Simulation summary

[DD-RSH-CAM] Pt2 Si1 Sn1 Ti2 [Pm], V_{Ti} center, Wyckoff position 1b at (0.63, 0.5, 0.88): transition level above valence band (+2/+1) = 0.16 eV, transition level below conduction band (+2/+1) = 1.06 eV, transition level above valence band (+1/0) = 0.24 eV, transition level below conduction band (+1/0) = 0.98 eV, transition level above valence band (0/-1) = 0.33 eV, transition level below conduction band (0/-1) = 0.89 eV
[r2SCAN with HSE06 band edges] cubic Sc2O3 [Ia-3], C on O's site: transition level above valence band (-1/-2) = 3.81 eV, transition level below conduction band (-1/-2) = 1.89 eV
[HSE06] calcium cyanamide (CaCN2) [R-3m], V_{N} center: transition level above valence band (+1/0) = 3.90 eV, transition level below conduction band (+1/0) = 0.92 eV, transition level above valence band (0/-1) = 4.49 eV, transition level below conduction band (0/-1) = 0.33 eV
[DD-RSH-CAM] B2 Mg1 O6 Sn1 [R-3], N_{O} center (remark: further charges may be stable): transition level above valence band (+3/+2) = 1.56 eV, transition level below conduction band (+3/+2) = 6.30 eV, transition level above valence band (+2/+1) = 2.49 eV, transition level below conduction band (+2/+1) = 5.36 eV, transition level above valence band (+1/0) = 2.90 eV, transition level below conduction band (+1/0) = 4.95 eV
[r2SCAN with HSE06 band edges] SrSiN2 [P21/c], Li on Sr's site (remark: further charges may be stable): transition level above valence band (0/-1) = 0.50 eV, transition level below conduction band (0/-1) = 3.58 eV
[HSE06] CaGa2Se4 [I422], Se on Ga's site (remark: further charges may be stable): transition level above valence band (+3/+1) = 0.23 eV, transition level below conduction band (+3/+1) = 2.39 eV, transition level above valence band (+1/0) = 1.14 eV, transition level below conduction band (+1/0) = 1.49 eV, transition level above valence band (0/-1) = 1.30 eV, transition level below conduction band (0/-1) = 1.33 eV
[DD-RSH-CAM] calcium nitride fluoride (Ca2NF) [Fd-3m], Mn_{Ca} center: transition level above valence band (+2/0) = 1.03 eV, transition level below conduction band (+2/0) = 2.83 eV, transition level above valence band (0/-1) = 2.17 eV, transition level below conduction band (0/-1) = 1.68 eV, transition level above valence band (-1/-2) = 2.56 eV, transition level below conduction band (-1/-2) = 1.30 eV
[r2SCAN with HSE06 band edges] magnesium pyrovanadate (Mg2V2O7) [P-1], Al_{Mg} center, Wyckoff position 2i (0.01, 0.29, 0.08) (remark: further charges may be stable): transition level above valence band (+1/0) = 3.20 eV, transition level below conduction band (+1/0) = 1.12 eV
[r²SCAN] hafnium oxide (HfO2) [Pca21], Mg_{Hf}-Ti_{Hf} pair (remark: the host may rearrange around Mg_Hf–Ti_Hf(+1); a lower state of Mg_Hf–Ti_Hf(+1) may be missing; the host may rearrange around Mg_Hf–Ti_Hf(0)): transition level above valence band (+1/0) = 0.02 eV
[HSE06] As2 O6 Pb1 [P-31m], C_{O} center (remark: further charges may be stable): transition level above valence band (+2/0) = 1.85 eV, transition level below conduction band (+2/0) = 2.01 eV, transition level above valence band (0/-2) = 2.75 eV, transition level below conduction band (0/-2) = 1.11 eV
[r2SCAN+rVV10 with HSE06 band edges] Ag1 P2 S6 Sc1 [P-31c], V_{Ag} center (remark: further charges may be stable): transition level above valence band (0/-1) = 0.85 eV, transition level below conduction band (0/-1) = 2.11 eV
[HSE06] Bi1 In1 S3 [Pnma], V_{In} center (remark: further charges may be stable): transition level above valence band (+3/+1) = 0.77 eV, transition level below conduction band (+3/+1) = 1.40 eV, transition level above valence band (+1/-3) = 1.42 eV, transition level below conduction band (+1/-3) = 0.76 eV
[r2SCAN with HSE06 band edges] Ca1 Sn1 Sr1 [Pnma], Ca_{i} center (remark: further charges may be stable): transition level above valence band (+2/+1) = 0.64 eV, transition level below conduction band (+2/+1) = 0.03 eV, transition level above valence band (+1/0) = 0.66 eV, transition level below conduction band (+1/0) = 0.01 eV
[HSE06] zirconia (ZrO2) [P42/nmc], Mo_{i} center: transition level above valence band (+6/+5) = 2.07 eV, transition level below conduction band (+6/+5) = 3.65 eV, transition level above valence band (+5/+4) = 2.32 eV, transition level below conduction band (+5/+4) = 3.39 eV, transition level above valence band (+4/+3) = 2.50 eV, transition level below conduction band (+4/+3) = 3.21 eV
[HSE06] Br6 Sr1 Th1 [Pmma], Se_{Br} center, Wyckoff position 4i (0.07, 0, 0.86): transition level above valence band (+3/+1) = 0.06 eV, transition level below conduction band (+3/+1) = 3.75 eV, transition level above valence band (+1/0) = 1.41 eV, transition level below conduction band (+1/0) = 2.41 eV, transition level above valence band (0/-1) = 1.58 eV, transition level below conduction band (0/-1) = 2.23 eV
[DD-RSH-CAM] wurtz-stannite Li2CdSnS4, N_{S} center, crystallographic site 2a located at 0, 0.68, 0.63: transition level above valence band (+3/+2) = 0.60 eV, transition level below conduction band (+3/+2) = 3.30 eV, transition level above valence band (0/-1) = 2.14 eV, transition level below conduction band (0/-1) = 1.76 eV